Computed values

Compound; Symmetry; System; Method; Remark; Result
Al1 Os1; No. 221; bromine trapped by the osmium vacancy, Br coordinated by 8 Al and 6 Os; RPBE on rescaled r2SCAN geometries; "not checked against measurements; the small cell strains the interstitial, raising its energy"; "ZPE-uncorrected E_bind(Br_i–vacancy) with attraction taken as positive 5.71 eV; zero-point-corrected vacancy binding energy E_bind of interstitial Br (ZPE from r2SCAN, positive when binding is favorable) 5.74 eV"
vapor-phase SiF2 insertion into a bond of RuOF4 producing RuO(SiF3)F3; -; -; transition-state theory with Eckart tunneling on ωB97M-V//ωB97X-D3(BJ) (ωB97X-V for some structures); "this method missed its lab check on rates; overstated, as the saddle lies below the reactants; may be far slower at low pressure"; "log10 P_rxn (per collision, T = 100 °C, high-pressure limit) -5.0; log10 P_rxn (per collision, T = 200 °C, high-pressure limit) -5.0; log10 P_rxn (per collision, T = 300 °C, high-pressure limit) -4.9; log10 P_rxn (per collision, T = 400 °C, high-pressure limit) -4.9"
N2 O1 Si2; No. 36; sinoite structure, axes c < b < a, uniaxial tension along [001], other stresses relaxed; RPBE; the same calculation in r2SCAN missed its lab check; ideal tensile strength (first maximum of the true stress) 41.8 GPa
surface reaction SiH2I2_ads → SiH2I_ads + I_ads on Ti5Si3(0001), Si/Ti termination; -; -; RPBE//rev-vdW-DF2; "the program warned about an electronic state; it probably has a faster way to split"; transition-state energy referenced to the vapor-phase reactant -1.62 eV
GaAlAs2 in the P-4m2 structure with 6.25% Te occupancy of the As sublattice (1.4×10²¹ cm⁻³); -; neutral dopants arranged periodically in an ordered alloy, fixed undoped r2SCAN cell, without spin-orbit interaction; LAK on r2SCAN geometries; "not checked against measurements; the sampled k-points may miss some valleys"; ε_F − ε_c for the undoped host with a jellium background at matched electron concentration 0.496 eV
near-interface V_N–H defect in the Al2O3/Al0.25Ga0.75N(0001) stack; -; 1.5 Å from the Al2O3/Ga-face Al0.25Ga0.75N(0001) interface (interface 1), on the Al0.25Ga0.75N side; HSE06 hybrid DFT; "one site in one model; shallow levels aren't counted; the passivant doesn't stay bonded at the defect; includes a wider rearrangement of the stack; its depth differs with its charge"; "preferred charge state in the p-type limit (Fermi level at the Al0.25Ga0.75N VBM) 4 e; stable defect charge state at E_F = E_C of Al0.25Ga0.75N 0.00 e"
amorphous mixed oxide of indium, gallium and zinc in the atomic proportions 1:2:1; -; "O atom (bonded to 2 In and 2 Ga; 3.93 Å from the defect) at interstitial H (charge -1; as a hydroxyl; nearest metals Zn at 2.3 Å, Ga at 2.6 Å, In at 2.7 Å, In at 2.7 Å and In at 2.8 Å)"; r2SCAN meta-GGA; "not checked against measurements; a learned potential made the glass; metals trap two of the electrons, and in HSE06 such forms are almost never as stable as charge +1; includes a lasting rearrangement of the glass; without the cell's charged background, about 0.2 eV higher per unit of positive charge; with the core hole its sign may differ"; "initial-state O 1s core-level shift (CLS) from the mean O binding energy in the defect-free film 0.80 eV; O 1s BE shift (initial state only, same atom, defective minus pristine) 0.00 eV"
amorphous In-Ga-Zn oxide (In:Ga:Zn = 1:4:1); -; O atom (bonded to 2 Ga and 1 Zn at 1.84 to 1.96 Å), defect-free, quenched sample 3; HSE06 on r2SCAN geometries; "such values missed their lab check; a learned potential made the glass"; nuclear quadrupole coupling constant C_Q of ¹⁷O 5.65 MHz
bare θ-TaN(0001), ending in Ta; -; "C atom (in CH2; bonded to 2 H, and to 3 Ta of the surface) of reacted SiMe3(NMe2) (split into C4H12NSi (on Ta), CH2 (on Ta) and H (on Ta)), at a coverage of 1.12/nm²"; r2SCAN ΔSCF on r2SCAN+rVV10 geometries; "its lab check passed, but had no case like this; the surface is metastable, as it has a lower form; other products may be lower"; C 1s binding energy (referenced to the Fermi level, calibrated to one measured line) 283.25 eV
ZnTe (F-43m) at 6.25% Sb occupancy of the Te site (1.1×10²¹ Sb atoms per cm³); -; neutral dopant repeated periodically, cell clamped at the dopant-free r2SCAN+rVV10 lattice, SO coupling ignored; TASK on r2SCAN geometries; not checked against measurements; "dopant-induced VB edge shift (host-core reference) 0.269 eV; valence-band-edge spectral weight after doping 86 %; Sb character at the top of the valence band 16 %; doping-induced conduction band edge shift (aligned at the host cores) 0.138 eV; spectral weight retained by the conduction band edge 98 %; percentage contribution of antimony to the conduction band minimum (CBM) 2.6 %"
amorphous In-Zn mixed oxide with a molar In-to-Zn ratio of 2:1; -; "O atom (bonded to 2 In and 2 Zn; 3.12 Å from the defect) at an O vacancy (charge +2; the missing O was bonded to 3 In; nearest metals In at 2.3 Å, In at 2.7 Å, In at 2.8 Å, Zn at 2.9 Å and Zn at 3.0 Å)"; r2SCAN meta-GGA; "such values missed their lab check; a learned potential made the glass; includes a lasting rearrangement of the glass"; "nuclear quadrupole coupling constant C_Q of ¹⁷O -1.55 MHz; EFG tensor asymmetry 0.69"
HCHO* dissociating to HCO* + H* on Ir(111) at 2.5 Me-amd/nm²; -; 1.61 nm² cell, Me-amd: N,N'-dimethylacetamidinate; harmonic transition-state theory on RPBE//rev-vdW-DF2; any barrier to entering the layer is left out; log10 of the reactive sticking coefficient at 300 °C, neglecting site blocking by the layer -3.3